## elemental silicon(1 1 0) (P21/m, #11), 9.7-Å-thick slab passivated with hydrogen
revTPSS results
remark: doubtful: it includes the strain energy of another functional's geometry
excess energy per unit surface area vs. the bulk and free H2 molecules: 0.034 J m⁻²

## SnGe2 (I41/amd), (001) surface, 9.0 Å film, hydrogen-capped
HSE06 results
remark: doubtful: it includes the strain energy of another functional's geometry
excess energy per unit surface area vs. the bulk and free H2 molecules: 0.450 J m⁻²

## SnGe4C (I-4m2), (100) surface, 5.7 Å film, hydrogen-capped
PBEsol+D3(BJ) results
remark: doubtful: it includes the strain energy of another functional's geometry
excess energy per unit surface area vs. the bulk and free H2 molecules: 0.123 J m⁻²

## Si3Ge2Sn(0 1 0) (Cm, #8), 4.0-Å-thick slab passivated with hydrogen
r2SCAN results
excess energy per unit surface area vs. the bulk and free H2 molecules: 0.228 J m⁻²

## Sn2SiGe3(1 0 0) (I-4m2, #119), 6.3-Å-thick slab passivated with hydrogen
PET-OMat-S (machine-learned potential) results
excess energy per unit surface area vs. the bulk and free H2 molecules: 0.249 J m⁻²

## diamond cubic elemental tin(3 1 1), 7.9-Å-thick slab passivated with hydrogen
HSE06 results
remark: doubtful: it includes the strain energy of another functional's geometry
excess energy per unit surface area vs. the bulk and free H2 molecules: 0.550 J m⁻²

## ordered Si0.5Sn0.5(0 0 1) (I213, #199), 10.7-Å-thick slab passivated with hydrogen
LDA results
remark: doubtful: it includes the strain energy of another functional's geometry
excess energy per unit surface area vs. the bulk and free H2 molecules: -0.037 J m⁻²

## SnGe (P63/mmc), (10-11) surface, 10.9 Å film, hydrogen-capped
PBEsol results
excess energy per unit surface area vs. the bulk and free H2 molecules: 0.408 J m⁻²